| Formula | Space group | Case | Theory | Electron band mass [m₀] |
|---|---|---|---|---|
| In2AlGaN4 | P3m1 | -1.6% uniaxial strain along [11-20] | PBEsol | 0.10 |
| zinc metagermanate ilmenite | - | P = 3 GPa | PBEsol | 0.24 |
| ZnPbNCl | P3m1 | (0001)-plane biaxial strain: +3%, cell clamped out of plane | rev-vdW-DF2 | 0.42 |
| Zn2SO4 | P2/c | - | r2SCAN+rVV10 | 0.39 |
| Ba3HfZr2O9 | Cmmm | - | PBEsol | 0.47 |
| ordered Ge0.25Si0.75O2 | P-4m2 | P = 6 GPa | PBE | 0.59 |
| Bi4S3Te3 | R3m | -0.5% biaxial strain in the (0001) plane | PBE+D3(BJ) | 0.22 |
| K2FCl | P4/mmm | - | PBE+D3(BJ) | 0.50 |